Calculated properties

rev-vdW-DF2 gives subsurface interstitial O under the Al/Sc-terminated Al3Sc(111) surface (the most weakly bound atom of an adsorbed layer of 10.3 O atoms/nm² (9 per cell), with the others left on the surface, most stable site 2.15 to 4.3 Å deep) (remark: this method missed its lab check on pure metals; the layer reconstructs the surface, and other reconstructions may be lower) a relative energy vs. surface O of 1.24 eV.
BEEF-vdW on rescaled rev-vdW-DF2 geometries predicts that an interstitial O atom beneath the Rh(111) surface (5.3 O/nm² adlayer (3 per cell), weakest-bound atom placed in its most stable position at most 2.15 Å beneath the surface, all others adsorbed) (remark: the same calculation in rev-vdW-DF2 missed its lab check on pure metals) has a relative energy vs. surface O of 2.03 eV.